LAK on r2SCAN geometries run on InGaZnO4 (amorphous, low density, 5.53 g/cm³), Zn atom (bonded to 5 O at 1.94 to 2.23 Å), non-defective cell, melt-quench realization 2 (remark: such values missed their lab check; a learned potential made the glass) finished: ⁶⁷Zn quadrupole coupling constant (C_Q) = 16.2 MHz
rev-vdW-DF2 run on reaction 1/2 [Ta(CH3O)5]2(g) + 14 AlH(CH3)2(g) → Al3Ta(s) + 5 Al(CH3O)(CH3)2(g) + 6 Al(CH3)3(g) + 7 H2(g) (remark: this method missed its lab check, putting depositions too far uphill) finished: electronic contribution to the reaction energy = -7.30 eV, Gibbs reaction energy at 200 °C, all gases at 1 bar each = -8.22 eV, Gibbs reaction energy at 300 °C, all gases at 1 bar each = -8.48 eV, Gibbs reaction energy at 400 °C, all gases at 1 bar each = -8.72 eV
detailed balance with unit sticking on optB88-vdW//rev-vdW-DF2 run on Al(N(CH3)2)2(acac) adsorbed on Al-terminated RuAl(100), acac: acetylacetonate (remark: the same calculation in rev-vdW-DF2 missed its lab check on binding energies) finished: lg(k_des/s⁻¹) at T = 200 °C = -16.3, lg(k_des/s⁻¹) at T = 300 °C = -9.6, lg(k_des/s⁻¹) at T = 400 °C = -5.0
DFT (r2SCAN) run on Ni5Al3 [Cmmm], Al vacancy, with the a axis shorter than b (remark: this method missed its lab check on diffusion in compounds) finished: migration barrier along b = 2.15 eV, activation energy for diffusion along b (formation + migration), stoichiometric crystal at 300 °C = 3.68 eV, Em along c = 1.43 eV, activation energy for diffusion along c (formation + migration), stoichiometric crystal at 300 °C = 2.96 eV